First-principles data

Q: What does rev-vdW-DF2 give for YTiInGa (F4̄3m) (remark: not the ground state; doubtful: it includes the strain energy of another functional's geometry)?
A: The formation energy per atom is -0.27 eV atom⁻¹.

Q: What does SOGGA11 give for Rh2GeSb (Pmc21)?
A: The formation energy per atom is -0.63 eV atom⁻¹.

Task: estimate the TM result for Ge₃Si (P3m1).
Answer: formation energy per atom 0.02 eV atom⁻¹

Q: What does LDA give for ScNbO4 (C2/c) (remark: doubtful: it includes the strain energy of another functional's geometry)?
A: The formation energy per atom is -3.48 eV atom⁻¹.

Task: estimate the HSE06 result for indium sesquitelluride (I4₁md) (remark: doubtful: it includes the strain energy of another functional's geometry).
Answer: formation energy per atom -0.43 eV atom⁻¹
In experiments on In2Te3 (F-43m), the formation enthalpy is -45.8 kcal/mol (298 K).

Q: What does r2SCAN give for CaPdP (P6₃/mmc)?
A: The formation energy per atom is -1.13 eV atom⁻¹.

Q: What does HSE06 give for HfTi₅W₂Zn₄ (I4/mmm)?
A: The formation energy per atom is -0.14 eV atom⁻¹.

Task: estimate the SevenNet-0 (machine-learned potential) result for Rb3Cd2Cl7 (I4/mmm).
Answer: formation energy per atom -1.62 eV atom⁻¹

Q: What does WC give for Mg₂CdSe₂Te (Cmc2₁)?
A: The formation energy per atom is -0.91 eV atom⁻¹.

Q: What does MS-B86bl give for ferroelectric lithium metaniobate?
A: The formation energy per atom is -2.49 eV atom⁻¹.
In the lab, it shows a formation enthalpy of -1365.2 kJ/mol, or -2.8299 eV/atom (hexagonal, 298 K).

Task: estimate the r2SCAN+SOC result for Y₂Sc₂Sn₂N (I4/mmm).
Answer: formation energy per atom -1.28 eV atom⁻¹

Q: What does RPA@r2SCAN give for ZrCu₂Zn (Fm3̄m)?
A: The formation energy per atom is -0.24 eV atom⁻¹.

Q: What does RPA@r2SCAN give for Rh₂CuAl (P4/mmm)?
A: The formation energy per atom is -0.52 eV atom⁻¹.

Task: estimate the HSE06 result for CoPtSi₄ (P4/mmm) (remark: doubtful: it includes the strain energy of another functional's geometry).
Answer: formation energy per atom -0.43 eV atom⁻¹

Q: What does LDA give for indium digermanate (Fd3̄m)?
A: The formation energy per atom is -1.94 eV atom⁻¹.

Task: estimate the SCAN+rVV10 result for Sr₂CdO₃ (Immm).
Answer: formation energy per atom -2.48 eV atom⁻¹